Calculated properties

compound & space group & theory & theoretical lowest direct bandgap [eV] \\
\hline
rhombohedral AlCrV$_2$O$_6$ & R3 & r2SCAN+U & 1.50 \\
sulvanite-type Cu$_3$VSe$_4$ & - & DFT-HSE06 & 2.01 \\